Relaxed structures from a DFT study of interstitial Li at the intrinsic stacking fault on (111) in InAs (F-43m)

They can include metastable forms, forms that only their symmetry keeps from distorting, and reference structures, such as a clean host or a free molecule. Many lattices were held, and may come from another functional. Learned potentials proposed many of the starting structures, and made any amorphous part.

A periodic cell with the fault and a point defect at one site (96 As, 96 In and 1 Li atoms, charge +1), relaxed in r2SCAN:
193
Lattice="13.0058 -7.5089 0 0 15.0178 0 0 0 28.3332" pbc="T T T"
As 6.504 -3.756 2.643
As 10.842 -3.756 2.648
As 0.002 -0.002 2.648
As 4.337 -0.002 2.648
As 8.671 -0.003 2.648
As 2.169 3.752 2.643
As 6.503 3.752 2.647
As 10.841 3.753 2.643
As 0.001 7.509 2.647
As 4.338 7.509 2.647
As 8.674 7.506 2.648
As 2.17 11.262 2.648
In 8.671 -5.007 3.518
In 2.17 -1.253 3.524
In 6.503 -1.255 3.525
In 10.84 -1.253 3.523
In 0.004 2.501 3.525
In 4.335 2.501 3.525
In 8.674 2.503 3.518
In 2.17 6.254 3.518
In 6.505 6.256 3.523
In 10.842 6.254 3.525
In 0.001 10.013 3.525
In 4.338 10.012 3.525
As 8.666 -5.004 6.175
As 2.17 -1.253 6.185
As 6.503 -1.256 6.185
As 10.84 -1.252 6.182
As 0.006 2.502 6.185
As 4.333 2.502 6.185
As 8.678 2.506 6.175
As 2.169 6.249 6.175
As 6.505 6.256 6.182
As 10.843 6.253 6.186
As 0 10.014 6.186
As 4.339 10.013 6.185
In 10.836 -6.256 7.035
In 6.509 1.253 7.036
In 2.17 8.754 7.035
In 4.334 -2.503 7.066
In 8.674 -2.503 7.059
In 2.17 1.246 7.065
In 10.84 1.249 7.059
In 0 5.006 7.059
In 4.339 5.006 7.058
In 8.671 5.006 7.059
In 6.505 8.757 7.058
In 0.007 12.516 7.067
As 10.791 -6.231 9.697
As 4.322 -2.497 9.735
As 8.664 -2.501 9.716
As 2.168 1.237 9.734
As 6.549 1.277 9.697
As 10.844 1.256 9.716
As 0.001 4.998 9.716
As 4.335 4.998 9.716
As 8.678 5.007 9.716
As 2.168 8.703 9.697
As 6.498 8.764 9.716
As 0.015 12.523 9.737
In 12.936 -7.466 10.562
In 6.5 -3.753 10.605
In 10.834 -3.738 10.61
In 4.405 0.04 10.563
In 8.688 -0.005 10.61
In 12.993 -0.014 10.61
In 2.169 3.75 10.606
In 6.508 3.77 10.61
In 10.844 3.756 10.605
In 4.35 7.495 10.61
In 8.654 7.503 10.61
In 2.169 11.177 10.562
Li 2.153 13.744 12.344
As 10.849 -3.755 13.271
As 4.316 -0.011 13.267
As 8.662 -0.012 13.271
As 12.996 0.008 13.271
As 10.813 3.74 13.267
As 2.166 3.778 13.267
As 6.488 3.753 13.27
As 4.341 7.518 13.271
As 8.674 7.496 13.271
As 6.525 11.248 13.267
As 2.167 11.276 13.27
As 0.011 15.006 13.268
In 8.679 -2.511 14.175
In 10.824 1.244 14.175
In 2.164 1.313 14.21
In 6.514 1.258 14.173
In -0.001 5.016 14.175
In 4.332 5.016 14.175
In 8.657 4.997 14.175
In 12.947 4.97 14.214
In 2.165 8.737 14.175
In 6.512 8.753 14.175
In 10.819 8.768 14.174
In 4.39 12.481 14.212
As 10.839 -6.257 16.826
As 8.671 -2.503 16.829
As 6.499 1.251 16.825
As 10.834 1.252 16.829
As -0.001 5.01 16.829
As 4.333 5.01 16.829
As 8.667 5.006 16.829
As 2.166 8.764 16.827
As 6.504 8.761 16.829
As 4.339 -2.505 16.852
As 2.166 1.258 16.852
As 13 5.003 16.854
In 13 -7.505 17.723
In 6.514 -3.76 17.725
In 10.839 -3.752 17.716
In 4.339 0.004 17.723
In 8.669 -0.002 17.715
In 13.002 0.003 17.716
In 10.825 3.749 17.725
In 2.167 3.769 17.725
In 6.499 3.757 17.715
In 4.337 7.512 17.716
In 8.67 7.507 17.716
In 2.167 11.259 17.724
As 13.003 -7.506 20.369
As 6.503 -3.754 20.371
As 10.837 -3.754 20.365
As 4.334 0.003 20.37
As 8.667 0.002 20.364
As 13.004 0.003 20.365
As 2.166 3.758 20.371
As 6.501 3.755 20.364
As 10.834 3.755 20.371
As 4.333 7.512 20.365
As 8.67 7.511 20.365
As 2.166 11.265 20.37
In 10.836 -1.249 21.249
In 6.502 6.259 21.248
In 8.671 -5.005 21.254
In 13.004 -5.002 21.254
In 2.166 -1.249 21.253
In 6.503 -1.25 21.254
In 4.334 2.507 21.254
In 8.667 2.504 21.253
In 13.003 2.504 21.253
In 2.166 6.262 21.253
In 10.835 6.259 21.253
In 4.335 10.013 21.254
As 8.67 -5.006 23.906
As 2.166 -1.25 23.904
As 6.502 -1.251 23.905
As 10.837 -1.251 23.902
As -0.001 2.504 23.906
As 4.334 2.504 23.906
As 8.668 2.503 23.905
As 13.004 2.504 23.905
As 2.167 6.259 23.905
As 6.502 6.258 23.901
As 10.837 6.258 23.905
As 4.334 10.013 23.905
In 10.838 -6.257 24.789
In 4.334 -2.502 24.788
In 8.67 -2.502 24.788
In 2.167 1.253 24.788
In 6.502 1.252 24.789
In 10.837 1.252 24.787
In -0.001 5.008 24.788
In 4.335 5.008 24.787
In 8.669 5.007 24.787
In 2.167 8.762 24.789
In 6.503 8.76 24.787
In -0.001 12.516 24.788
As 10.839 -6.259 27.444
As 4.335 -2.504 27.442
As 8.672 -2.505 27.442
As 2.168 1.25 27.443
As 10.838 1.25 27.442
As 6.503 1.25 27.443
As 0 5.006 27.443
As 4.336 5.006 27.442
As 8.67 5.004 27.442
As 2.168 8.76 27.443
As 6.505 8.758 27.442
As 0.002 12.514 27.442
In 6.504 -3.755 28.319
In 10.84 -3.756 28.324
In 0.001 -0.001 28.324
In 4.336 -0.001 28.324
In 8.671 -0.002 28.324
In 2.169 3.753 28.319
In 6.503 3.753 28.323
In 10.839 3.754 28.319
In 0 7.509 28.323
In 4.337 7.509 28.323
In 8.672 7.507 28.324
In 2.169 11.262 28.324

A periodic cell with the fault and a point defect at one site (96 As, 96 In and 1 Li atoms, charge +1), relaxed in r2SCAN:
193
Lattice="13.0058 -7.5089 0 0 15.0178 0 0 0 28.3332" pbc="T T T"
In 6.505 -3.755 0.002
In 8.67 0.001 0.005
In 6.499 3.754 0.003
In -0.001 7.513 0.002
In 4.335 7.51 0.005
In -0.001 -0.001 0.174
As 10.831 -3.756 2.64
As 4.335 0.006 2.642
As 2.171 3.753 2.642
As 10.841 3.752 2.642
As 8.669 7.516 2.641
As 2.161 11.26 2.641
As 6.501 -3.753 2.652
As 8.67 0.001 2.653
As 6.502 3.755 2.652
As -0.001 7.509 2.652
As 4.334 7.51 2.653
As -0.001 0.001 2.768
In 8.667 -5.004 3.542
In 10.837 -1.252 3.535
In 6.502 -1.25 3.536
In 4.336 2.505 3.542
In 8.67 2.504 3.536
In 13.004 2.501 3.543
In 2.167 6.258 3.536
In 6.503 6.259 3.536
In 4.333 10.013 3.536
In 13.004 -4.964 3.558
In 2.202 -1.271 3.558
In 10.802 6.239 3.559
As 8.669 -5.005 6.192
As 2.171 -1.253 6.204
As 6.501 -1.25 6.188
As 10.838 -1.253 6.188
As 0 2.509 6.203
As 4.336 2.504 6.192
As 8.671 2.505 6.188
As 2.167 6.256 6.188
As 6.504 6.259 6.188
As 10.834 6.256 6.204
As -0.001 10.011 6.192
As 4.333 10.014 6.188
In 10.835 -6.255 7.077
In 4.34 -2.505 7.083
In 8.669 -2.5 7.074
In 2.17 1.254 7.078
In 6.505 1.252 7.074
In 10.836 1.25 7.074
In 0 5.013 7.082
In 4.336 5.009 7.074
In 8.665 5.004 7.083
In 2.169 8.759 7.074
In 6.5 8.761 7.074
In 0 12.512 7.078
As 10.837 -6.257 9.728
As 4.337 -2.504 9.733
As 8.669 -2.502 9.726
As 2.167 1.252 9.729
As 6.503 1.252 9.726
As 10.837 1.251 9.726
As -0.001 5.009 9.732
As 4.335 5.007 9.726
As 8.668 5.005 9.733
As 2.167 8.76 9.726
As 6.501 8.761 9.726
As -0.001 12.515 9.729
In 6.505 -3.755 10.616
In 10.837 -3.753 10.612
In -0.001 0.001 10.614
In 4.336 0.002 10.613
In 8.67 0.001 10.615
In 2.168 3.756 10.612
In 6.5 3.754 10.616
In 10.838 3.754 10.613
In 0 7.512 10.616
In 4.335 7.51 10.614
In 8.669 7.511 10.612
In 2.167 11.263 10.612
As 6.503 -3.755 13.278
As 10.836 -3.755 13.274
As -0.001 0 13.276
As 4.334 0.002 13.274
As 8.669 0 13.277
As 13.004 0.002 13.277
As 2.167 3.754 13.274
As 6.5 3.754 13.278
As 10.838 3.754 13.274
As 4.334 7.509 13.276
As 8.669 7.51 13.274
As 2.166 11.263 13.274
In 10.836 -6.257 14.157
In 4.332 -2.502 14.152
In 8.67 -2.503 14.16
In 13.004 -2.504 14.152
In 2.166 1.252 14.157
In 6.501 1.251 14.16
In 10.836 1.252 14.16
In 4.332 5.006 14.16
In 8.67 5.007 14.152
In 13.004 5.005 14.157
In 2.167 8.761 14.16
In 6.502 8.759 14.16
As 10.836 -6.257 16.821
As 4.332 -2.501 16.816
As 8.671 -2.503 16.825
As 13.004 -2.505 16.816
As 2.167 1.252 16.821
As 6.5 1.25 16.825
As 10.836 1.254 16.825
As 4.331 5.005 16.825
As 8.671 5.007 16.816
As 13.004 5.006 16.821
As 2.167 8.763 16.824
As 6.503 8.759 16.824
In 6.498 -3.752 17.689
In 10.841 -3.755 17.699
In -0.001 0.001 17.691
In 4.331 -0.002 17.699
In 8.669 0.001 17.698
In 2.162 3.754 17.699
In 6.505 3.757 17.69
In 10.836 3.759 17.699
In -0.001 7.505 17.689
In 4.334 7.51 17.697
In 8.672 7.507 17.7
In 2.168 11.268 17.699
As 6.487 -3.746 20.346
As 13.004 -0.015 20.345
As 6.514 3.763 20.347
As 13.004 -7.508 20.351
As 10.844 -3.755 20.361
As 4.329 -0.006 20.361
As 8.669 0.001 20.357
As 2.158 3.754 20.36
As 10.833 3.763 20.36
As 4.333 7.51 20.356
As 8.673 7.503 20.361
As 2.169 11.271 20.36
In 8.66 -5 21.189
In 13.004 -5.017 21.248
In 10.833 -1.251 21.236
In 2.156 -1.245 21.247
In 6.503 -1.247 21.237
In 4.342 2.509 21.19
In 8.671 2.501 21.237
In 13.004 2.494 21.188
In 2.17 6.258 21.236
In 6.499 6.262 21.237
In 10.847 6.264 21.248
In 4.331 10.01 21.236
As 8.572 -4.949 23.853
As 10.839 -1.272 23.894
As 2.132 -1.233 23.922
As 6.483 -1.242 23.895
As -0.001 2.464 23.923
As 8.686 2.516 23.895
As 4.429 2.559 23.853
As 2.165 6.236 23.894
As 6.52 6.269 23.895
As 10.871 6.277 23.924
As -0.001 9.899 23.852
As 4.316 10.025 23.894
In 10.691 -6.172 24.722
In 2.311 1.335 24.724
In 0 12.344 24.722
In 4.319 -2.493 24.796
In 8.654 -2.467 24.798
In 6.54 1.249 24.798
In 10.814 1.221 24.798
In -0.001 4.989 24.796
In 4.35 5.041 24.798
In 8.684 5.016 24.797
In 2.189 8.729 24.798
In 6.463 8.759 24.798
Li 13 7.503 25.676
As 10.87 -6.276 27.41
As 4.337 -2.504 27.444
As 8.673 -2.506 27.447
As 2.134 1.233 27.412
As 6.497 1.251 27.447
As 10.839 1.257 27.447
As -0.001 5.01 27.444
As 4.331 5.003 27.447
As 8.666 5.005 27.445
As 13.004 5.041 27.411
As 2.165 8.765 27.446
As 6.507 8.76 27.447
In 10.846 -3.761 28.32
In 4.324 -0.003 28.322
In 2.158 3.748 28.322
In 10.839 3.766 28.322
In 8.68 7.506 28.321
In 2.165 11.274 28.321

A periodic cell with the fault and a point defect at one site (96 As, 96 In and 1 Li atoms, charge +1), relaxed in r2SCAN:
193
Lattice="13.0058 -7.5089 0 0 15.0178 0 0 0 28.3332" pbc="T T T"
In 10.798 -3.758 0.004
In 0.015 0.009 0.003
In 8.656 0.009 0.003
In 12.989 0.036 0.004
In 10.876 3.751 0.004
In 4.336 7.493 0.002
In 8.686 7.544 0.004
In 2.144 11.231 0.004
In 6.525 11.232 0.004
Li 4.322 2.495 0.887
As 4.335 0.037 2.615
As 2.2 3.736 2.615
As 6.471 3.737 2.617
As 10.843 -3.755 2.653
As 6.502 -3.749 2.653
As 8.674 -0.001 2.651
As 10.834 3.754 2.653
As 0.003 7.506 2.652
As 4.336 7.513 2.65
As 8.668 7.506 2.653
As 13.003 7.507 2.651
As 2.169 11.268 2.653
In 8.671 -5.005 3.545
In 10.841 -1.253 3.542
In 2.17 -1.24 3.527
In 6.501 -1.24 3.527
In 0.011 2.5 3.526
In 8.66 2.5 3.526
In 2.177 6.251 3.526
In 6.495 6.251 3.527
In 10.836 6.256 3.543
In 0.001 10.012 3.545
In 4.336 10.016 3.542
In 4.336 2.504 3.714
As 8.671 -5.006 6.193
As 2.172 -1.255 6.18
As 6.497 -1.255 6.18
As 10.837 -1.251 6.192
As -0.001 2.51 6.179
As 8.67 2.51 6.179
As 2.161 6.255 6.179
As 6.508 6.255 6.181
As 10.839 6.258 6.192
As 0 10.012 6.193
As 4.335 10.011 6.192
As 4.334 2.503 6.308
In 10.84 -6.256 7.075
In 8.669 -2.502 7.074
In 13.004 -2.501 7.082
In 2.132 1.232 7.097
In 6.538 1.232 7.097
In 10.837 1.253 7.074
In 4.334 5.047 7.097
In 8.672 5.008 7.082
In 2.168 8.759 7.074
In 6.503 8.759 7.075
In 0.002 12.515 7.074
In 4.335 12.513 7.082
As 10.839 -6.258 9.725
As 8.669 -2.502 9.725
As 13.004 -2.503 9.73
As 2.163 1.248 9.742
As 6.507 1.249 9.741
As 10.836 1.252 9.725
As 4.334 5.01 9.741
As 8.671 5.006 9.73
As 2.168 8.758 9.725
As 6.502 8.759 9.725
As 0 12.515 9.725
As 4.335 12.513 9.73
In 6.505 -3.756 10.616
In 10.836 -3.755 10.616
In 4.335 -0.004 10.62
In 8.675 -0.003 10.625
In 2.164 3.756 10.62
In 6.506 3.756 10.62
In 10.84 3.754 10.616
In -0.001 7.511 10.616
In 4.335 7.514 10.624
In 8.671 7.511 10.616
In 13 7.506 10.625
In 2.166 11.261 10.616
As 6.503 -3.754 13.275
As 10.838 -3.755 13.276
As 4.335 -0.001 13.278
As 8.672 -0.001 13.282
As 2.167 3.754 13.278
As 6.503 3.754 13.278
As 10.838 3.754 13.276
As 0 7.509 13.275
As 4.335 7.511 13.281
As 8.67 7.509 13.275
As 13.003 7.507 13.282
As 2.167 11.263 13.275
In 8.67 -2.505 14.164
In 13.004 -2.503 14.163
In 2.167 1.25 14.163
In 6.502 1.251 14.162
In 10.839 1.251 14.164
In 4.334 5.006 14.162
In 8.671 5.006 14.163
In 2.166 8.761 14.163
In 6.503 8.761 14.163
In 10.835 8.76 14.164
In -0.001 12.512 14.164
In 4.335 12.513 14.163
As 10.837 -6.258 16.825
As 4.335 -2.503 16.825
As 8.672 -2.504 16.825
As 2.169 1.252 16.824
As 6.502 1.252 16.824
As 10.84 1.251 16.825
As 0 5.006 16.824
As 4.335 5.004 16.824
As 8.671 5.006 16.825
As 2.167 8.762 16.825
As 6.504 8.762 16.825
As -0.001 12.513 16.825
In 6.504 -3.753 17.704
In 10.84 -3.755 17.704
In 0.001 0 17.698
In 4.336 -0.001 17.703
In 8.67 0.001 17.697
In 2.167 3.755 17.702
In 6.504 3.755 17.702
In 10.837 3.754 17.704
In 0.002 7.509 17.704
In 4.336 7.508 17.697
In 8.67 7.509 17.704
In 2.168 11.265 17.704
As 6.503 -3.752 20.362
As 10.84 -3.756 20.362
As 0.002 0.001 20.354
As 4.335 -0.001 20.36
As 8.668 0.001 20.353
As 2.167 3.754 20.36
As 6.503 3.754 20.36
As 10.835 3.753 20.362
As 0.002 7.507 20.361
As 4.335 7.506 20.353
As 8.668 7.507 20.362
As 2.167 11.266 20.362
In 8.67 -5.006 21.234
In 2.166 -1.248 21.238
In 6.504 -1.248 21.237
In 10.835 -1.25 21.227
In 0.003 2.5 21.238
In 4.335 2.503 21.231
In 8.668 2.5 21.237
In 2.171 6.256 21.237
In 6.499 6.256 21.238
In 10.841 6.259 21.228
In 0 10.012 21.234
In 4.335 10.008 21.227
As 8.67 -5.006 23.894
As 2.164 -1.244 23.9
As 6.506 -1.245 23.9
As 10.824 -1.245 23.885
As 0.005 2.496 23.9
As 4.336 2.503 23.892
As 8.666 2.496 23.9
As 2.176 6.257 23.899
As 6.495 6.257 23.9
As 10.85 6.264 23.886
As 0 10.012 23.894
As 4.335 9.997 23.885
In 12.997 -2.498 24.728
In 8.679 5.01 24.73
In 4.335 12.505 24.728
In 10.836 -6.254 24.775
In 8.668 -2.507 24.775
In 2.178 1.257 24.788
In 6.494 1.257 24.787
In 10.84 1.254 24.775
In 4.335 4.995 24.787
In 2.164 8.76 24.775
In 6.506 8.761 24.775
In 0.002 12.511 24.775
As 10.857 -6.249 27.434
As 8.652 -2.491 27.433
As 12.906 -2.446 27.391
As 10.819 1.261 27.433
As 8.765 5.061 27.394
As 2.169 8.739 27.433
As 6.501 8.74 27.433
As 4.334 12.401 27.391
As 0.017 12.527 27.433
As 2.202 1.271 27.463
As 6.47 1.27 27.462
As 4.334 4.968 27.461
In 4.337 -0.172 28.259
In 2.02 3.842 28.259
In 6.645 3.837 28.262

A periodic cell with the fault and a point defect at one site (96 As, 96 In and 1 Li atoms, charge +1), relaxed in r2SCAN:
193
Lattice="13.0058 -7.5089 0 0 15.0178 0 0 0 28.3332" pbc="T T T"
In 10.83 -3.751 0.004
In 4.339 -0.063 0.036
In 8.696 -0.014 0.007
In 12.999 0.006 0.004
In 2.118 3.783 0.034
In 6.56 3.784 0.036
In 10.851 3.759 0.004
In 4.338 7.529 0.005
In 8.683 7.516 0.004
In 12.99 7.497 0.005
In 6.506 11.25 0.004
In 2.168 11.25 0.004
As 10.835 -3.753 2.653
As 0.006 0.003 2.652
As 4.335 -0.004 2.671
As 8.665 0.003 2.653
As 13.003 0.001 2.653
As 2.164 3.756 2.669
As 6.506 3.756 2.671
As 10.841 3.757 2.653
As 4.335 7.502 2.652
As 8.674 7.511 2.652
As 2.167 11.259 2.652
As 6.502 11.259 2.653
In 8.671 -5.006 3.544
In 12.997 -5.005 3.546
In 6.507 -1.26 3.546
In 10.837 -1.251 3.541
In 4.335 2.503 3.544
In 8.68 2.504 3.546
In 2.162 6.264 3.546
In 6.508 6.265 3.546
In 10.84 6.259 3.54
In 0 10.012 3.544
In 4.335 10.009 3.54
In 2.164 13.758 3.546
As 8.669 -5.006 6.193
As 13.004 -5.007 6.194
As 6.503 -1.253 6.195
As 10.835 -1.251 6.192
As 4.334 2.503 6.193
As 8.671 2.502 6.195
As 2.166 6.258 6.194
As 6.502 6.258 6.194
As 10.839 6.258 6.191
As -0.001 10.012 6.193
As 4.334 10.009 6.191
As 2.166 13.765 6.194
In 8.671 -2.504 7.079
In 13.003 -2.502 7.076
In 2.166 1.251 7.077
In 6.503 1.251 7.077
In 10.839 1.251 7.079
In 4.335 5.006 7.077
In 8.672 5.007 7.076
In 13.004 5.005 7.079
In 2.166 8.761 7.079
In 6.502 8.761 7.079
In 10.836 8.76 7.079
In 4.334 12.512 7.076
As 8.669 -2.504 9.73
As 13.004 -2.504 9.727
As 2.166 1.251 9.728
As 6.501 1.251 9.728
As 10.837 1.251 9.73
As 4.334 5.005 9.728
As 8.669 5.005 9.727
As 13.004 5.005 9.729
As 2.166 8.76 9.729
As 6.501 8.76 9.729
As 10.836 8.759 9.729
As 4.334 12.514 9.727
In 13.004 -7.509 10.615
In 6.501 -3.755 10.615
In 10.837 -3.755 10.615
In 4.334 -0.001 10.614
In 8.669 -0.001 10.615
In 2.166 3.754 10.614
In 6.502 3.754 10.614
In 10.836 3.754 10.615
In -0.001 7.508 10.615
In 4.334 7.508 10.615
In 8.669 7.508 10.615
In 2.167 11.263 10.615
As 10.837 -3.755 13.276
As -0.001 -0.001 13.275
As 4.334 -0.001 13.275
As 8.668 -0.001 13.276
As 13.004 -0.002 13.276
As 2.166 3.753 13.275
As 6.501 3.753 13.275
As 10.836 3.754 13.276
As 4.334 7.507 13.275
As 8.669 7.507 13.276
As 2.167 11.263 13.276
As 6.501 11.263 13.276
In 4.333 -2.503 14.16
In 8.668 -2.504 14.157
In 2.166 1.25 14.159
In 6.5 1.25 14.158
In 10.836 1.25 14.157
In -0.001 5.004 14.16
In 4.333 5.004 14.158
In 8.668 5.004 14.16
In 13.004 5.005 14.157
In 2.165 8.759 14.157
In 6.501 8.759 14.157
In 10.836 8.759 14.157
As 10.837 -6.257 16.82
As 4.334 -2.501 16.824
As 8.669 -2.503 16.82
As 2.166 1.251 16.823
As 6.502 1.251 16.823
As 10.837 1.252 16.82
As 0 5.005 16.824
As 4.334 5.006 16.823
As 8.668 5.005 16.824
As 2.166 8.76 16.82
As 6.502 8.76 16.82
As -0.001 12.515 16.82
In 6.503 -3.755 17.696
In 10.837 -3.754 17.696
In 4.335 0.002 17.698
In 8.671 -0.001 17.695
In 2.169 3.754 17.699
In 6.501 3.754 17.698
In 10.839 3.755 17.696
In -0.001 7.51 17.696
In 4.335 7.511 17.695
In 8.67 7.51 17.696
In 13.004 7.508 17.695
In 2.167 11.263 17.696
As 10.835 -3.752 20.353
As 4.335 -0.004 20.361
As 8.673 -0.001 20.353
As 13.002 0.002 20.353
As 2.163 3.757 20.362
As 6.507 3.758 20.361
As 10.841 3.756 20.353
As 4.335 7.513 20.353
As 8.673 7.512 20.353
As 13.002 7.508 20.353
As 2.167 11.26 20.353
As 6.503 11.26 20.353
In 8.671 -5.005 21.235
In 12.998 -5.008 21.224
In 6.509 -1.256 21.224
In 10.84 -1.252 21.234
In 4.336 2.504 21.206
In 8.678 2.501 21.224
In 2.166 6.266 21.225
In 6.504 6.266 21.225
In 10.836 6.257 21.234
In 0 10.012 21.235
In 4.335 10.015 21.234
In 2.161 13.762 21.224
As 8.671 -5.006 23.894
As 12.984 -4.997 23.884
As 6.508 -1.276 23.883
As 10.839 -1.251 23.894
As 4.337 2.502 23.902
As 8.695 2.512 23.883
As 2.15 6.273 23.884
As 6.521 6.273 23.884
As 10.837 6.258 23.893
As 0.001 10.012 23.894
As 4.335 10.013 23.894
As 2.164 13.743 23.884
In 2.114 1.221 24.733
In 6.562 1.218 24.733
In 4.335 5.068 24.734
In 8.682 -2.509 24.781
In 13.003 -2.501 24.78
In 10.85 1.246 24.781
In 8.674 5.009 24.779
In 12.996 5.001 24.781
In 2.168 8.772 24.781
In 6.504 8.772 24.781
In 10.829 8.755 24.781
In 4.335 12.512 24.779
Li 4.353 2.492 26.536
As 10.845 -6.248 27.436
As 8.661 -2.506 27.436
As 12.986 -2.491 27.434
As 2.18 1.255 27.431
As 6.5 1.253 27.433
As 10.836 1.261 27.436
As 4.338 4.993 27.431
As 8.695 5.018 27.433
As 2.164 8.75 27.436
As 6.511 8.75 27.436
As 0.013 12.513 27.436
As 4.337 12.487 27.433

A periodic cell with the fault and a point defect at one site (96 As, 96 In and 1 Li atoms, charge +1), relaxed in r2SCAN:
193
Lattice="13.0058 -7.5089 0 0 15.0178 0 0 0 28.3332" pbc="T T T"
In 4.336 -0.004 -0.001
In 8.676 -0.004 0.003
In 2.165 3.756 -0.001
In 6.506 3.755 -0.001
In 4.336 7.514 0.004
In 13.001 7.505 0.003
As 6.504 -3.755 2.649
As 10.838 -3.756 2.649
As 10.839 3.753 2.649
As 0 7.509 2.649
As 8.67 7.509 2.649
As 2.167 11.263 2.65
As 4.335 0 2.651
As 8.673 -0.002 2.654
As 2.168 3.754 2.651
As 6.503 3.754 2.651
As 4.335 7.511 2.655
As 13.004 7.508 2.654
In 8.671 -5.006 3.533
In 2.168 -1.252 3.531
In 6.503 -1.252 3.531
In 10.841 -1.253 3.533
In 0 2.503 3.531
In 4.336 2.503 3.533
In 8.671 2.503 3.531
In 2.168 6.257 3.532
In 6.504 6.257 3.532
In 10.836 6.256 3.532
In 0 10.012 3.534
In 4.336 10.015 3.533
As 8.67 -5.006 6.189
As 2.168 -1.25 6.186
As 6.502 -1.251 6.186
As 10.841 -1.253 6.187
As 0.001 2.503 6.187
As 4.335 2.504 6.189
As 8.669 2.503 6.186
As 2.167 6.256 6.187
As 6.502 6.256 6.187
As 10.835 6.256 6.187
As 0 10.012 6.189
As 4.335 10.015 6.187
In 10.84 -6.259 7.062
In 4.335 -2.5 7.069
In 8.67 -2.5 7.062
In 2.168 1.252 7.066
In 6.503 1.252 7.066
In 10.836 1.25 7.062
In 0.002 5.005 7.069
In 4.335 5.007 7.067
In 8.669 5.005 7.068
In 2.17 8.76 7.062
In 6.501 8.759 7.062
In 0 12.518 7.062
As 10.842 -6.259 9.717
As 4.334 -2.502 9.725
As 8.667 -2.498 9.717
As 2.168 1.252 9.724
As 6.5 1.252 9.724
As 10.831 1.25 9.717
As -0.001 5.006 9.725
As 4.334 5.005 9.725
As 8.669 5.005 9.725
As 2.17 8.756 9.717
As 6.498 8.756 9.717
As 0 12.52 9.717
In 10.832 -3.755 10.593
In 0.003 0.003 10.61
In 4.334 0.002 10.607
In 8.665 0.002 10.61
In 13.003 0.005 10.593
In 2.168 3.754 10.607
In 6.501 3.754 10.607
In 10.842 3.754 10.593
In 4.334 7.505 10.61
In 8.671 7.513 10.594
In 2.163 11.259 10.593
In 6.505 11.259 10.592
As 10.825 -3.758 13.257
As 0.004 0.003 13.279
As 4.333 0.003 13.278
As 8.663 0.003 13.279
As 13 0.011 13.258
As 2.168 3.753 13.277
As 6.498 3.753 13.277
As 10.847 3.752 13.258
As 4.333 7.503 13.279
As 8.672 7.519 13.259
As 2.158 11.255 13.258
As 6.509 11.255 13.257
In 12.992 -2.497 14.104
In 8.678 5.011 14.107
In 4.333 12.502 14.104
In 10.838 -6.255 14.151
In 8.664 -2.503 14.151
In 2.169 1.254 14.169
In 6.497 1.253 14.168
In 10.833 1.254 14.151
In 4.333 5.002 14.167
In 2.164 8.756 14.152
In 6.502 8.757 14.151
In 0.001 12.515 14.151
As 10.855 -6.249 16.816
As 8.65 -2.491 16.816
As 12.903 -2.446 16.774
As 6.465 1.272 16.85
As 10.816 1.262 16.816
As 4.332 4.968 16.849
As 8.764 5.06 16.777
As 2.166 8.738 16.817
As 6.501 8.739 16.817
As 4.333 12.399 16.774
As 0.016 12.527 16.816
As 2.201 1.274 16.85
In 4.334 -0.173 17.644
In 2.016 3.844 17.645
In 6.645 3.84 17.649
In 10.796 -3.759 17.719
In 0.014 0.009 17.717
In 8.654 0.009 17.717
In 12.987 0.036 17.719
In 10.875 3.751 17.719
In 4.334 7.493 17.717
In 8.685 7.543 17.719
In 2.142 11.231 17.72
In 6.524 11.231 17.72
Li 4.324 2.495 18.595
As 4.334 0.037 20.331
As 2.196 3.738 20.333
As 6.47 3.736 20.336
As 6.501 -3.75 20.367
As 10.841 -3.756 20.367
As 8.673 -0.002 20.364
As 10.833 3.753 20.367
As 0.002 7.505 20.367
As 4.335 7.513 20.365
As 8.667 7.505 20.367
As 13.002 7.506 20.364
As 2.168 11.268 20.367
In 2.169 -1.241 21.242
In 6.501 -1.24 21.242
In 0.008 2.498 21.243
In 8.661 2.498 21.243
In 2.176 6.252 21.243
In 6.494 6.252 21.243
In 8.67 -5.006 21.259
In 10.84 -1.253 21.255
In 10.835 6.255 21.256
In 0 10.012 21.259
In 4.335 10.015 21.256
In 4.333 2.505 21.426
As 8.67 -5.007 23.907
As 13.004 -5.002 23.896
As 6.498 -1.256 23.895
As 10.837 -1.252 23.905
As 8.671 2.507 23.896
As 2.162 6.255 23.896
As 6.508 6.255 23.896
As 10.839 6.257 23.905
As 0 10.011 23.907
As 4.335 10.01 23.905
As 2.172 13.762 23.896
As 4.334 2.502 24.021
In 10.838 -6.258 24.79
In 8.67 -2.504 24.79
In 13.004 -2.502 24.796
In 2.133 1.231 24.813
In 6.537 1.231 24.812
In 10.838 1.251 24.79
In 4.335 5.045 24.813
In 8.673 5.006 24.795
In 2.168 8.759 24.791
In 6.503 8.759 24.791
In 0.001 12.514 24.79
In 4.335 12.512 24.796
As 10.839 -6.258 27.442
As 8.669 -2.503 27.442
As 13.004 -2.503 27.446
As 10.837 1.251 27.442
As 8.672 5.006 27.445
As 2.168 8.758 27.443
As 6.503 8.758 27.443
As 0.001 12.515 27.442
As 4.335 12.512 27.446
As 2.163 1.248 27.457
As 6.507 1.248 27.457
As 4.335 5.01 27.458
In 6.504 -3.756 28.329
In 10.836 -3.756 28.329
In 10.84 3.753 28.329
In 0 7.51 28.329
In 8.672 7.509 28.329
In 2.167 11.261 28.33
